First-principles data

When Y4CNS2 (P2/m) is calculated with DFT (PBEsol), the bulk modulus is 122 GPa.
When tetragonal ordered Ga0.8Al0.2Sb (I-4) is calculated with DFT (PBEsol), the lowest optical phonon at the zone centre (negative if imaginary) is 66.02 cm⁻¹.
When cubic ScNiCuAl intermetallic (F-43m) is calculated with MACE-MPA-0 (machine-learned potential), the lowest optical phonon at the zone centre (negative if imaginary) is 109.6 cm⁻¹.
When NbSi3C4 (P3m1) is calculated with MACE-MPA-0 (machine-learned potential), the elastic constant C44 is 71.80 GPa, the Poisson's ratio (Hill average) is 0.271, the longitudinal speed of sound in a polycrystal is 8.525 km/s, the transverse speed of sound in a polycrystal is 4.780 km/s and the elastic Debye temperature is 700.9 K.
We ran DFT (PBEsol) on triclinic CdHg5S2Se4 (P1) ((001)-plane biaxial strain: -1%) and found that its lowest optical phonon at the zone centre (negative if imaginary) is 20.61 cm⁻¹.
When triclinic Zn6S2TeSe3 (P1) (+0.75% [001] uniaxial strain) is calculated with MACE-MPA-0 (machine-learned potential), the volume is 23.5 Å³/atom.
We ran r2SCAN+rVV10 on Ta5Cr (C2/m) (+2% uniaxial strain along [001]) and found that its volume is 17.0 Å³/atom.
We ran optB88-vdW on orthorhombic CuIr3 intermetallic (Cmmm) and found that its volume is 14.2 Å³/atom.
We ran HSE06 hybrid DFT on hexagonal Hf4AuC2S (P-6m2) and found that its calculated band gap is 0.00 eV.
We ran r2SCAN meta-GGA on rhombohedral rubidium yttrium sulfide RbYS2 (R-3m) (cell parameters taken from CsYS2) and found that its static permittivity is 12.5.
When tetragonal beryllium lithium tin sulfide BeLi2SnS4 (I-4) is calculated with DFT (PBEsol), the energy of formation is -0.98 eV/atom.
We ran r2SCAN meta-GGA on yttrium orthoaluminate perovskite (at a pressure of 9 GPa) (remark: without LO-TO splitting) and found that its top optical phonon is 784 cm-1.
We ran DFT (PBEsol) on hexagonal barium nickel gold arsenide Ba2NiAuAs2 (P-6m2) and found that its elastic constant C33 is 88.54 GPa, its elastic constant C44 is 29.44 GPa, its Drude plasma energy (mean over directions) is 3.024 eV, its Drude plasma energy (in the basal plane) is 3.697 eV, its resistivity times mean free path, ρλ (mean over directions) is 30.19 10⁻¹⁶ Ω m² and its resistivity times mean free path, ρλ (in the basal plane) is 20.61 10⁻¹⁶ Ω m².
We ran DFT-LDA on orthorhombic Y2GeSi2 (Immm) and found that its density of states within about 0.2 eV of the Fermi level is 0.311 states/eV per atom.
When BaCo2F6 (P-31m) is calculated with MS-B86bl, the net moment is 0.67 μB/atom.
We ran HSE06 hybrid DFT on tetragonal yttrium platinum nitride Y2PtN2 (I4/mmm) (remark: doubtful) and found that its calculated band gap is 0.29 eV.
We ran SevenNet-0 (machine-learned potential) on orthorhombic TiMoAuAl intermetallic (Pmmm) and found that its energy of formation is -0.46 eV/atom.
We ran rVV10 on trigonal Hf5S2Se6Te2 (P3m1) and found that its lowest optical phonon at the zone centre (negative if imaginary) is 11.95 cm⁻¹.
We ran optB86b-vdW on tetragonal AgCuBi intermetallic (I4mm) and found that its energy of formation is 0.19 eV/atom.
We ran r2SCAN meta-GGA on orthorhombic ordered Zn0.25Hg0.75Te (Amm2) and found that its volume is 35.5 Å³/atom.
When V2AlC MAX phase (P63/mmc) (-3% uniaxial strain along [11-20], other dimensions held) is calculated with HSE06 hybrid DFT, the density of states within about 0.2 eV of the Fermi level is 0.392 states/eV per atom, the energy relative to the unstrained cell is 12.03 meV/atom and the uniaxial stress, positive in tension is -11.46 GPa.
When rhombohedral BaB2HfO6 (R-3) is calculated with HSE06 hybrid DFT, the calculated band gap is 6.70 eV.
When trigonal sodium thorium phosphide Na2ThP2 (P-3m1) is calculated with DFT (PBEsol) (remark: without LO-TO splitting), the top optical phonon is 260 cm-1.
We ran MACE-MPA-0 (machine-learned potential) on BaCa2Mg (P4/mmm) and found that its energy of formation is -0.02 eV/atom.
When orthorhombic Pd3Pt3Cu2 intermetallic (Immm) is calculated with r2SCAN+SOC, the density of states within about 0.4 eV of the Fermi level is 1.088 states/eV per atom and the energy of mixing from Pt3Cu and Pd3Cu in the P4/mmm structure is -21.54 meV/atom.
We ran r2SCAN0 on tetragonal Si7C (I-42m) and found that its calculated band gap is 1.72 eV.
We ran DFT-LDA on GeSi3 (P-4m2) (+0.8% uniaxial strain along [100]) and found that its energy relative to the unstrained cell is 0.604 meV/atom and its uniaxial stress, positive in tension is 1.219 GPa.
When monoclinic K2HSBr (P21/m) is calculated with PET-MAD-S 1.6 (machine-learned potential), the bulk modulus is 16 GPa.
When tetragonal tin sulfide Sn4S5 (I4/m) ((110)-plane biaxial strain: -1.2%) is calculated with DFT (PBEsol), the volume is 23.5 Å³/atom.
When tetragonal CaIr2SiGe (I4mm) ((100)-plane biaxial strain: -1%) is calculated with DFT (PBEsol), the volume is 16.8 Å³/atom.
When cotunnite-type lead bromide (at a pressure of 6 GPa) is calculated with r2SCAN meta-GGA, the bulk modulus is 58 GPa.
When monoclinic MnFe2Ni3 intermetallic (P2/m) is calculated with DFT (PBEsol) (remark: without LO-TO splitting), the top optical phonon is 304 cm-1.